Q: What does harmonic transition-state theory on optB88-vdW//rev-vdW-DF2 give for SiHN(CH3)2* dissociation into N(CH3)2* and SiH* on Mo(110) (remark: the same calculation in rev-vdW-DF2 missed its lab check on barriers)?
A: The log10 of the forward rate constant in s⁻¹ at 200 °C is 7.9, the log10 of the forward rate constant in s⁻¹ at 300 °C is 8.6, the log10 of the forward rate constant in s⁻¹ at 400 °C is 9.1 and the common logarithm of the rate constant of the back reaction in s⁻¹ per site, at 300 °C and unit coverages is 6.0.

Q: What does harmonic transition-state theory on optB88-vdW//rev-vdW-DF2 give for the reaction Ru(acac)2(CO)* → Ru(acac)(CO)* + acac* on Ru(10-11) (acac: acetylacetonate) (remark: the same calculation in rev-vdW-DF2 missed its lab check on barriers; the barrier may be too low, as DFT didn't follow the whole path)?
A: The log10 of the forward rate constant in s⁻¹ at 200 °C is 8.1, the log10 of the forward rate constant in s⁻¹ at 300 °C is 9.1, the log10 of the forward rate constant in s⁻¹ at 400 °C is 9.7 and the common logarithm of the rate constant of the back reaction in s⁻¹ per site, at 300 °C and unit coverages is 4.1.

Task: estimate the harmonic transition-state theory on r²SCAN+rVV10//rev-vdW-DF2 result for RhCl(CO)2* → Rh(CO)2* + Cl* on Rh(111) precovered with 7.9 CO/nm² (simulation cell of 1.01 nm² in the surface plane) (remark: the same calculation in rev-vdW-DF2 missed its lab check on clean surfaces' barriers; an adsorbed state may be short-lived; the barrier may be too high, as the path starts above the reactants' lowest state; the layer rearranges into a higher form than its reference, and a lower one may exist; the slab's lower magnetic state isn't used; may be too fast, as any rise to the separated fragments isn't counted).
Answer: log10 of the forward rate constant in s⁻¹ at 200 °C 7.4, log10 of the forward rate constant in s⁻¹ at 300 °C 8.5 and log10 of the forward rate constant in s⁻¹ at 400 °C 9.2